Calculated properties

NbIBr3 (Cm, #8) by HSE06 → calculated band gap 0.9 eV
BaHf(BO3)2 (R-3, #148) by r²SCANh → calculated band gap 6.4 eV